Within r2SCAN+rVV10, the reaction N-Ti(NMe2)3* + N2H4 → N-Ti(NMe2)2(NHNH2)* + HNMe2 (co-reactant's ligand exchange; following N-H* + Ti(NMe2)4 → N-Ti(NMe2)3* + HNMe2; the grafted Ti is bonded to one NH of the surface) on β-Si3N4(0001) (NH2: 6.0/nm², NH: 6.0/nm²) (1.50 nm² supercell) is found to have a highest occupied level of the slab relative to the vacuum level after the reaction and removal of any gaseous product of -4.31 eV, an E_LUMO − E_vac of the slab after reaction, with any gaseous byproduct removed of -1.38 eV and a change in outward dipole moment per cell from the pre-reaction to the post-reaction surface (any gaseous product removed) of -0.08 e Å. Within r2SCAN+rVV10, the reaction O-AlMeCl* + H2O2 → O-AlCl(OOH)* + CH4 (co-reactant's ligand exchange; following O-H* + AlMe2Cl → O-AlMeCl* + CH4; the grafted Al is bonded to one O and one OH of the surface) on α-cristobalite SiO2(101) with 4.9 single silanols per nm² (1.63 nm² cell) is found to have an E_HOMO (slab, vs. vacuum, before reaction) of -7.32 eV, a pre-reaction slab LUMO (vs. vacuum) of -1.82 eV, a highest occupied level of the slab relative to the vacuum level after the reaction and removal of any gaseous product of -7.59 eV and an E_LUMO − E_vac of the slab after reaction, with any gaseous byproduct removed of -2.31 eV. Within r2SCAN+rVV10, the etch step (*Si)SiF3 + Cl2(g) → *SiCl + SiClF3(g) (Cl2 breaking the last Si-Si back bond; once the site has reacted with 2 F2) on Si(111), with one F on each top Si atom (1.15 nm² cell) (remark: an adsorbed atom starts beneath the surface; its k-points omit Γ, so the gap may be too wide; may include the relief of strain in an etched pit) is found to have a highest occupied energy level of the slab relative to vacuum after the reaction step and removal of any gaseous product of -6.87 eV and an E_LUMO of the reacted slab (E_vac = 0, any gas product removed) of -5.37 eV.